Computed values

r2SCAN run on La2O7Si2 [P21/m], (001) in-plane biaxial strain of +1.5% finished: static k value = 11.3
LDA run on wurtzite GaN [P63mc] finished: static k value = 9.9; vs expt.: static permittivity 9.9 (2H, 300 K)
PBE run on C2SiTi [P3m1], biaxially strained by +3.6% in the (0001) plane, cell otherwise fixed finished: static k value = 19.7
PBE run on wurtzite ZnS [P63mc], -1.5% uniaxial strain along [1-100] finished: static k value = 9.1; vs expt.: unstrained ZnS (cubic, F-43m): static permittivity 8.4
PBEsol run on GaLuO3 [R3c] finished: static k value = 15.8
PBEsol run on C3Si [P-4m2], (001) in-plane biaxial strain of +3% finished: static k value = 8.8
PBE run on H3ISr2 [P-3m1], +2% axial strain in the [1-100] direction finished: static k value = 13.3
PBE run on lithium niobite (LiNbO2), (0001) in-plane biaxial strain of +1% finished: static k value = 16.7